Crystal  Space group  Theory  Remark  Result
BaYCuTe3  Cmcm  an optimally tuned hybrid (PBE-based, with a spin-orbit correction)  -  calculated energy difference ΔE_g between the smallest direct and fundamental band gaps using the optimally tuned (OT) hybrid 0.41 eV
AlSiTe  R-3m  an optimally tuned hybrid (PBE-based, with a spin-orbit correction)  -  calculated energy difference ΔE_g between the smallest direct and fundamental band gaps using the optimally tuned (OT) hybrid 0.40 eV
SrBe2N2  I4/mcm  an optimally tuned hybrid (PBE-based, with a spin-orbit correction)  -  calculated energy difference ΔE_g between the smallest direct and fundamental band gaps using the optimally tuned (OT) hybrid 0.13 eV
ZnGaPS  R3m  an optimally tuned hybrid (PBE-based, with a spin-orbit correction)  -  calculated energy difference ΔE_g between the smallest direct and fundamental band gaps using the optimally tuned (OT) hybrid 0.04 eV
ZnInAsTe  R3m  an optimally tuned hybrid (PBE-based, with a spin-orbit correction)  -  calculated energy difference ΔE_g between the smallest direct and fundamental band gaps using the optimally tuned (OT) hybrid 0.00 eV
KSb2Se4  P-1  an optimally tuned hybrid (PBE-based, with a spin-orbit correction)  -  calculated energy difference ΔE_g between the smallest direct and fundamental band gaps using the optimally tuned (OT) hybrid 0.30 eV
Ba3V4O13  C2/c  an optimally tuned hybrid (PBE-based, with a spin-orbit correction)  -  calculated energy difference ΔE_g between the smallest direct and fundamental band gaps using the optimally tuned (OT) hybrid 0.05 eV
SmCuO2  R-3m  an optimally tuned hybrid (PBE-based)  4f levels left out  calculated energy difference ΔE_g between the smallest direct and fundamental band gaps using the optimally tuned (OT) hybrid 0.09 eV; short-range HFX fraction α_SR (tuned) 27.9 %; spread of the WF selected for tuning 1.27 Å²
HfSe2  R-3m  an optimally tuned hybrid (PBE-based, with a spin-orbit correction)  -  calculated energy difference ΔE_g between the smallest direct and fundamental band gaps using the optimally tuned (OT) hybrid 1.08 eV
ZnMo2Re2S8  Imm2  an optimally tuned hybrid (PBE-based, with a spin-orbit correction)  -  calculated energy difference ΔE_g between the smallest direct and fundamental band gaps using the optimally tuned (OT) hybrid 0.09 eV
Ag2GaAlO4  P-3m1  an optimally tuned hybrid (PBE-based, with a spin-orbit correction)  -  calculated energy difference ΔE_g between the smallest direct and fundamental band gaps using the optimally tuned (OT) hybrid 1.43 eV
Ga3O3N  R-3m  an optimally tuned hybrid (PBE-based, with a spin-orbit correction)  -  calculated energy difference ΔE_g between the smallest direct and fundamental band gaps using the optimally tuned (OT) hybrid 0.00 eV
K2Ta4O11  R-3c  an optimally tuned hybrid (PBE-based, with a spin-orbit correction)  -  calculated energy difference ΔE_g between the smallest direct and fundamental band gaps using the optimally tuned (OT) hybrid 0.23 eV
Ag2In2Se3S  C2  an optimally tuned hybrid (PBE-based, with a spin-orbit correction)  -  calculated energy difference ΔE_g between the smallest direct and fundamental band gaps using the optimally tuned (OT) hybrid 0.00 eV
wurtsalt ZnZrN2  P3m1  an optimally tuned hybrid (PBE-based, with a spin-orbit correction)  -  calculated energy difference ΔE_g between the smallest direct and fundamental band gaps using the optimally tuned (OT) hybrid 0.69 eV
Ga2GeI8  C2/m  an optimally tuned hybrid (PBE-based, with a spin-orbit correction)  -  calculated energy difference ΔE_g between the smallest direct and fundamental band gaps using the optimally tuned (OT) hybrid 0.20 eV